When an In atom (bonded to 6 O; 3.96 Å from the defect) at interstitial H (charge +1; as a hydroxyl; nearest metals In at 2.5 Å, In at 2.7 Å, In at 2.9 Å, In at 3.0 Å and In at 3.1 Å) in amorphous InGaO_x (In/Ga = 3/1) is calculated with HSE06 on r2SCAN geometries (remark: such values missed their lab check, which had only other elements; a learned potential made the glass), the ¹¹⁵In NQCC (C_Q) is -149 MHz.
We ran HSE06 on r2SCAN geometries on an In atom (bonded to 5 O; 3.71 Å from the defect) at an O vacancy (charge +2; the missing O was bonded to 1 In and 2 Ga; nearest metals Ga at 2.1 Å, Ga at 2.2 Å, In at 2.3 Å, Ga at 3.2 Å and In at 3.5 Å) in amorphous In-Ga oxide (In:Ga = 2:1) (remark: such values missed their lab check, which had only other elements; a learned potential made the glass) and found that its ¹¹⁵In NQCC (C_Q) is -190 MHz.
We ran LAK on r2SCAN geometries on an In atom (bonded to 6 O; 3.38 Å from the defect) at interstitial H (charge -1; as a hydroxyl; nearest metals In at 2.4 Å, In at 2.7 Å, In at 2.8 Å, Ga at 2.9 Å and In at 3.4 Å) in amorphous mixed oxide of indium, gallium and zinc in the atomic proportions 10:1:1 (remark: such values missed their lab check, which had only other elements; a learned potential made the glass; the structure isn't a minimum in HSE06; it may ionize in a larger cell; metals trap two of the electrons, and in HSE06 such forms are almost never as stable as charge +1; includes a lasting rearrangement of the glass) and found that its ¹¹⁵In NQCC (C_Q) is -300 MHz.
We ran r2SCAN on an In atom (bonded to 5 O; 3.52 Å from the defect) at interstitial H (charge +1; as a hydroxyl; nearest metals In at 2.5 Å, In at 2.5 Å, In at 2.6 Å, In at 3.1 Å and Ga at 3.3 Å) in amorphous mixed oxide of indium, gallium and zinc in the atomic proportions 3:2:1 (remark: such values missed their lab check, which had only other elements; a learned potential made the glass) and found that its ¹¹⁵In NQCC (C_Q) is -289 MHz and its electric-field-gradient (EFG) asymmetry η is 0.82.
When an In atom (bonded to 5 O; to 6 O without the defect; 2.44 Å from the defect) at an O vacancy (charge 0; the missing O was bonded to 3 In; nearest metals In at 2.3 Å, In at 2.3 Å, In at 2.4 Å, In at 2.8 Å and In at 3.2 Å) in amorphous InZnO_x (In/Zn = 5/1) is calculated with LAK on r2SCAN geometries (remark: such values missed their lab check, which had only other elements; a learned potential made the glass), the ¹¹⁵In NQCC (C_Q) is 233 MHz.
When an In atom (bonded to 6 O; to 4 O without the defect; 3.94 Å from the defect) at an O vacancy holding one H (charge +1; as H on metal; the missing O was bonded to 3 In; nearest metals In at 2.0 Å, In at 2.3 Å, In at 3.4 Å, In at 3.6 Å and In at 3.8 Å) in amorphous InZnO_x (In/Zn = 2/1) is calculated with HSE06 on r2SCAN geometries (remark: such values missed their lab check, which had only other elements; a learned potential made the glass), the ¹¹⁵In NQCC (C_Q) is 262 MHz.
We ran LAK on r2SCAN geometries on an In atom (bonded to 5 O; 3.99 Å from the defect) at an O vacancy holding one H (charge -1; as H on metal; the missing O was bonded to 4 In; nearest metals In at 2.2 Å, In at 2.3 Å, In at 2.5 Å, In at 2.6 Å and Ga at 3.5 Å) in amorphous mixed oxide of indium, gallium and zinc in the atomic proportions 3:1:1 (remark: such values missed their lab check, which had only other elements; a learned potential made the glass; it may ionize in a larger cell; metals trap two of the electrons, and in HSE06 such forms are almost never as stable as charge +1) and found that its ¹¹⁵In NQCC (C_Q) is 165 MHz.
When an In atom (bonded to 6 O at 2.11 to 2.34 Å) in amorphous In-Zn oxide (In:Zn = 1:2) (defect-free, quenched sample 3) is calculated with r2SCAN with semicore states (remark: such values missed their lab check, which had only other elements; a learned potential made the glass; the sign means little, as η is near 1), the ¹¹⁵In NQCC (C_Q) is 176 MHz.